DFT results

According to HSE06 + SOC, free carriers (electrons) in tin(II) oxalate (SnC2O4) (No. 15) has a Seebeck coefficient at 900 K and a carrier concentration of 1e+18 cm⁻³ of -820 uV/K, a Seebeck coefficient at 900 K and a carrier concentration of 1e+19 cm⁻³ of -621 uV/K, a Seebeck coefficient at 900 K and a carrier concentration of 1e+20 cm⁻³ of -423 uV/K and a Seebeck coefficient at 900 K and a carrier concentration of 1e+21 cm⁻³ of -224 uV/K. At the r²SCAN + SOC level, free carriers (electrons) in ordered InAs0.25P0.75 (No. 215) shows a Seebeck coefficient at 900 K and a carrier concentration of 1e+18 cm⁻³ of -300 uV/K and a Seebeck coefficient at 900 K and a carrier concentration of 1e+19 cm⁻³ of -138 uV/K. At the r²SCAN + SOC level, holes in CaMg2As2 (P-3m1) shows a Seebeck coefficient at 900 K and a carrier concentration of 1e+18 cm⁻³ of 619 uV/K, a Seebeck coefficient at 900 K and a carrier concentration of 1e+19 cm⁻³ of 423 uV/K, a Seebeck coefficient at 900 K and a carrier concentration of 1e+20 cm⁻³ of 242 uV/K and a Seebeck coefficient at 900 K and a carrier concentration of 1e+21 cm⁻³ of 114 uV/K. According to HSE06 + SOC, holes in Ti2Ni2AlSb (I-42d) has a Seebeck coefficient at 900 K and a carrier concentration of 1e+18 cm⁻³ of -263 uV/K, a Seebeck coefficient at 900 K and a carrier concentration of 1e+19 cm⁻³ of 134 uV/K, a Seebeck coefficient at 900 K and a carrier concentration of 1e+20 cm⁻³ of 428 uV/K and a Seebeck coefficient at 900 K and a carrier concentration of 1e+21 cm⁻³ of 242 uV/K.